First-principles data

When an InGaNSb(11-20) slab (R3m, No. 160) (7.7 Å thick layer) is calculated with r2SCAN, the γ_surf is 0.31 J/m2.
When a MgTiN2(001) slab (Pnma, No. 62) (10.7 Å thick layer) is calculated with r2SCAN, the ionization potential is 4.16 eV.
We ran r2SCAN on an IrMoO5(010) slab (Amm2, No. 38) (7.9 Å thick layer) and found that its electronic DOS in a window of about ±0.2 eV centered on the Fermi energy is 0.315 states/eV per atom.
We ran r2SCAN on Al2Ga2MgZnO8 (Imm2, No. 44) and found that its mixing enthalpy with respect to Imma AlGaZnO4 and Imma AlGaMgO4 is -1.409 meV per atom.
We ran MACE-MPA-0+D3(BJ) (machine-learned potential) on a S dopant on a N site (next to 3 In and 3 Sc) in Sc2InN3 (P-3m1, No. 164) (1 out of 12) and found that its substitution energy E_sub is 1.40 eV.
When a 2D form of BN (Fmm2, No. 42) (1 ML) is calculated with GLLB-SC, the hole conductivity effective mass (directional harmonic mean) is 0.775 m_0.
We ran MACE-MPA-0 (machine-learned potential) on an ordered Hf0.5Zr0.5O2(010) slab (Pmmn, No. 59) (7.2 Å thick layer) and found that its γ_surf is 0.88 J/m2.
We ran MACE-MPA-0 (machine-learned potential) on MoGeSi (Cmmm, No. 65) and found that its Hill-averaged shear modulus GH is 151.9 GPa and its aggregate Young's modulus Y (VRH) is 357.9 GPa.
When a Si2C(100) slab (Imm2, No. 44) (6.5 Å thick layer) is calculated with PBEsol, the E_vac − E_CBM is 4.82 eV.
We ran PBE+D3(BJ) on a sheet of Bi2Sb2S3Te3 (C2/m) (2 layers) and found that its cleavage energy is 0.37 J/m2.
When KNa3Ba2Sn2O8 (P1, No. 1) is calculated with PBE+D3(BJ) (remark: doubtful), the hole conductivity effective mass (directional harmonic mean) is 1.570 m_0.
When a N dopant on an O site (next to 4 Y) in LaYO3 (P-3m1, No. 164) (5.56% N-doped) is calculated with PBEsol, the total spin magnetic moment of the cell is 1 μ_B and the largest local magnetic moment (spin contribution) is 0.532 μ_B.
When a 2D form of SnSeTe is calculated with PBEsol, the unit cell dimension a is 3.907 Å and the thickness t measured between outermost atomic centres is 3.388 Å.
We ran r2SCAN on Al2InGa3Sb6 (Cm) and found that its me* is 0.04 m_0.
When an O dopant on a C site (site 1 of 2) in Hf5C3N2 (C2/m, No. 12) (1 out of 9) is calculated with MACE-MPA-0 (machine-learned potential), the substitution energy E_sub is -3.44 eV.
When the (110) surface of LiAgCl2 (P4/mmm) (13.3 Å film) is calculated with RPBE (remark: doubtful: it includes the strain energy of another functional's geometry), the γ_surf is -0.09 J/m2.
When an O1-LiTiS2(10-10) slab (11.7 Å thick layer) is calculated with PBE, the workfunction is 4.56 eV.
We ran revPBE on the (010) surface of Na2MnCl4 (Pbam) (6.0 Å film) (remark: doubtful: it includes the strain energy of another functional's geometry) and found that its γ_surf is 0.24 J/m2.
When the (110) surface of HfSiO4 (F-43m) (11.6 Å film) is calculated with vdW-DF-cx (remark: doubtful: it includes the strain energy of another functional's geometry), the γ_surf is 1.62 J/m2.
We ran PBEsol on LiNbO3-type ZnSnO3 (R3c, No. 161) (remark: doubtful) and found that its ⟨ε∞⟩ is 4.902 and its directionally averaged long-wavelength refractive index is 2.214.
When ordered In0.5Ga0.5Sb (Cm, No. 8) is calculated with PBEsol, the mean atomic volume is 24.8 Å3/atom.
When a neutral O vacancy in rhombohedral BiAlO3 (R3c) (40-atom cell) is calculated with PBEsol, the max. displacement of host atoms is 0.396 Å.
When ZnSe is calculated with PBEsol, the unit cell dimension a is 5.631 Å, the D_calc is 5.371 g/cc, the average nearest-neighbor distance ⟨dNN⟩ is 2.438 Å and the shortest interatomic distance is 2.438 Å. When it is measured, a = 5.66 Å (cF8) and the density is 5.266 g/cm³ (cubic, 300 K).
When a rock-salt CdS(001) slab (Fm-3m, No. 225) (16.2 Å thick layer) is calculated with PBEsol, the E_vac − E_CBM is 5.02 eV. In experiments on CdS (P63mc), the electron affinity is 4.5 eV.
When RbBaI3 (Pnma, No. 62) is calculated with PBEsol, the D_calc is 4.433 g/cc, the average nearest-neighbor distance ⟨dNN⟩ is 3.458 Å, the unit cell dimension a is 9.088 Å, the lattice constant b is 5.136 Å, the unit cell dimension c is 19.37 Å and the avg. distance from Rb to its 8 NNs is 3.778 Å.
We ran SevenNet-0 (machine-learned potential) on Y2O3 (R-3c, No. 167) and found that its E_form is -3.54 eV/atom. As measured, Y2O3 (cubic, Ia-3) has a formation enthalpy of -1905 kJ/mol (298 K).
When a 2D form of ordered MoTe1.5S0.5 (Cm, No. 8) (2L) is calculated with r2SCAN (remark: doubtful), the E_vac − E_CBM is 3.71 eV.
We ran PBEsol on a MnRuP2(001) slab (P21/m, No. 11) (6.0 Å thick layer) (remark: doubtful) and found that its average nearest-neighbor distance ⟨dNN⟩ is 2.269 Å, its slab thickness between the outermost nuclei is 5.239 Å and its shortest interatomic distance is 2.236 Å.
We ran PBEsol on a Pt dopant on a Ni site in NiSi (Pmmn, No. 59) (1 out of 16) and found that its substitution energy E_sub is 0.05 eV.
We ran optB86b-vdW on a 2D form of C (R-3m, No. 166) (4L) and found that its wavenumber of the lowest-lying optical phonon at the Brillouin zone centre (negative if imaginary) is -30.72 cm⁻¹.
When Al substituting for Zn (site 2 of 3) in CdZn3O4 (R3m) (1 in 12) is calculated with PBE, the unit cell dimension a is 3.322 Å, the unit cell dimension c is 33.40 Å, the avg. dopant–NN distance (4 neighbors) is 1.831 Å and the ΔV_atom/V_atom is -0.522 %.
When Au (Im-3m) is calculated with WC, the electronic DOS in a window of about ±0.4 eV centered on the Fermi energy is 0.314 states/eV per atom.